Computed values

| Crystal | Case | Theory | Remark | Energy of the final state relative to the neutral passivated site alone and an electron at the conduction edge of Ge [eV] |
|---|---|---|---|---|
| Ge3≡Ge• dangling bond near the GeO2/Ge(001) interface | 1.5 Å into the Ge from interface 2, total charge -1, reaction: Ge-H → bare Ge + H in a nearby bond | hybrid DFT (HSE06) | one path at one site in one model; the bonds that change differ from those named; the products have a lower arrangement; not checked against measurements | 1.41 |